Calculated properties

1. Ag2 Cd1 S1 Si1 Te3 (space group Cm, #8), Cm ordering, 50% unlike pairs: HSE06 formation enthalpy -0.3 eV atom⁻¹